Simulation summary

Crystal	Symmetry	Method	Computed smallest direct gap [eV]
indium tantalate (InTaO4)	No. 141	HSE06@PBE	4.483